Calculated properties

Formula; Functional; Remark; Electron barrier height [eV]; Hole barrier height [eV]
film of hexagonal NbSe2(0001) on monoclinic As2Te3(100); r²SCAN+rVV10 with HSE06 band edges; this method failed a lab check: a barrier's change between two metals on one substrate; 0.611; 0.0537
Fm-3m Cu(100) on R-3c Ba3W2O9(01-12); r²SCAN+rVV10 with HSE06 band edges; this method failed a lab check: a barrier's change between two metals on one substrate; 1.25; 3.68
film of orthorhombic Cu2GeTe3(010) on monoclinic InTaO4(110); r²SCAN+rVV10 with HSE06 band edges; this method failed a lab check: a barrier's change between two metals on one substrate; 2.03; 3.33
film of hexagonal C(0001) on orthorhombic Au2O3(010), coincidence cell 2; r²SCAN+rVV10 with HSE06 band edges; this method failed a lab check: a barrier's change between two metals on one substrate; 1.24; 1.26
P-3m1 Sc2C(0001) on P-1 Ca2V2O7(001); r²SCAN+rVV10 with HSE06 band edges; this method failed a lab check: a barrier's change between two metals on one substrate; 0.627; 3.88
La/GaSb(001) Schottky contact; r²SCAN with HSE06 band edges; "this method failed a lab check: a barrier's change between two contacts on one III–V crystal; this method failed a lab check: a barrier's change between two nitrides or other such compounds on Si or Ge"; 0.0491; 0.488
film of tetragonal WSi2(001) on cubic NaF(100), coincidence cell 2; r²SCAN+rVV10 with HSE06 band edges; this method failed a lab check: a barrier's change between two metals on one substrate; 2.54; 6.29
1L-HfS2 supported on Bi(01-12); r²SCAN+rVV10 with HSE06 band edges; this method failed a lab check: a barrier's change between two contacts, against spectra; 0.264; 1.79
film of 3C-Ag(111) on rhombohedral IrF3(0001); r²SCAN+rVV10 with HSE06 band edges; this method failed a lab check: a barrier's change between two metals on one substrate; 1.98; 1.25
P63/mmc Zr(10-10) on F-43m CdTe(110); r²SCAN+rVV10 with HSE06 band edges; this method failed a lab check: a barrier's change between two metals on one substrate; 0.00461; 1.29
film of rhombohedral Ni3Se2(10-11) on tetragonal TeO2(101); r²SCAN+rVV10 with HSE06 band edges; this method failed a lab check: a barrier's change between two metals on one substrate; 1.43; 2.70
film of cubic TiN(100) on tetragonal BaAl2Te4(100); r²SCAN+rVV10 with HSE06 band edges; this method failed a lab check: a barrier's change between two metals on one substrate; -0.128; 2.14
EuSi2/Ge(110) Schottky contact; r²SCAN with HSE06 band edges; -; 0.660; -0.00751
film of tetragonal Hf3Ge(100) on tetragonal WO3(001); r²SCAN+rVV10 with HSE06 band edges; this method failed a lab check: a barrier's change between two metals on one substrate; -0.820; 2.48
film of hexagonal Zr5Al3C(10-10) on cubic ZnGa2O4(110); r²SCAN+rVV10 with HSE06 band edges; this method failed a lab check: a barrier's change between two metals on one substrate; 0.206; 4.21
film of trigonal TiSe2(0001) on hexagonal NaO(0001); r²SCAN+rVV10 with HSE06 band edges; this method failed a lab check: a barrier's change between two metals on one substrate; 3.13; 0.844
film of fcc Cu(100) on orthorhombic Sr3P4(110); r²SCAN+rVV10 with HSE06 band edges; this method failed a lab check: a barrier's change between two metals on one substrate; 0.640; 0.860
film of body-centered cubic V(100) on tetragonal BaZrN2(001); r²SCAN+rVV10 with HSE06 band edges; this method failed a lab check: a barrier's change between two metals on one substrate; -0.0751; 2.06
film of tetragonal TiAl(101) on monoclinic YTaO4(001); r²SCAN+rVV10 with HSE06 band edges; this method failed a lab check: a barrier's change between two metals on one substrate; 1.33; 4.30
CoSi/InGaAs2(001) Schottky contact; r²SCAN with HSE06 band edges; "this method failed a lab check: a barrier's change between two contacts on one III–V crystal; this method failed a lab check: a barrier's change between two nitrides or other such compounds on Si or Ge"; -0.0207; 0.540
Fm-3m Au(100) on I-42d AgInSe2(110); r²SCAN+rVV10 with HSE06 band edges; this method failed a lab check: a barrier's change between two metals on one substrate; 0.0728; 0.810
film of inverse perovskite Ti3InN(100) on rhombohedral CaCN2(01-12); r²SCAN+rVV10 with HSE06 band edges; this method failed a lab check: a barrier's change between two metals on one substrate; 2.34; 2.52
film of tetragonal Ta4N5(001) on orthorhombic TiP2S6(110); r²SCAN+rVV10 with HSE06 band edges; this method failed a lab check: a barrier's change between two metals on one substrate; 0.346; 1.98
film of hexagonal ScB2(10-11) on hexagonal Al5C3N(0001); r²SCAN+rVV10 with HSE06 band edges; this method failed a lab check: a barrier's change between two metals on one substrate; 0.337; 1.96
film of hexagonal C(0001) on monoclinic ScNbO4(010); r²SCAN+rVV10 with HSE06 band edges; this method failed a lab check: a barrier's change between two metals on one substrate; 1.68; 3.45
Ti3SiC2/InAs(001) Schottky contact; r²SCAN with HSE06 band edges; "this method failed a lab check: a barrier's change between two contacts on one III–V crystal; this method failed a lab check: a barrier's change between two nitrides or other such compounds on Si or Ge"; -0.520; 0.770
film of cubic TiN(100) on tetragonal Nd2O2Te(103); r²SCAN+rVV10 with HSE06 band edges; "this method failed a lab check: a barrier's change between two metals on one substrate; 4f levels left out"; 0.537; 1.64
film of cubic ZrB12(110) on cubic ZrO2(110); r²SCAN+rVV10 with HSE06 band edges; this method failed a lab check: a barrier's change between two metals on one substrate; 1.28; 3.72
film of orthorhombic NiSi(001) on trigonal CdAs2O6(10-10); r²SCAN+rVV10 with HSE06 band edges; this method failed a lab check: a barrier's change between two metals on one substrate; 0.0620; 4.16
film of 3C-Ag(111) on tetragonal YPO4(110); r²SCAN+rVV10 with HSE06 band edges; this method failed a lab check: a barrier's change between two metals on one substrate; 3.27; 4.60
film of cubic Nb3Sn(100) on hexagonal BeO(10-10); r²SCAN+rVV10 with HSE06 band edges; this method failed a lab check: a barrier's change between two metals on one substrate; 4.31; 5.28
P63/mmc C(0001) on R-3m Ba3Nb2O8(0001); r²SCAN+rVV10 with HSE06 band edges; this method failed a lab check: a barrier's change between two metals on one substrate; 4.70; 1.49